According to revTPSS, SnTaNbS4O2 (No. 8) (remark: doubtful: it includes the strain energy of another functional's geometry) has an enthalpy of mixing ΔH_mix from the Cm end members SnTaNbO6 and SnTaNbS6 of -44.42 meV per atom.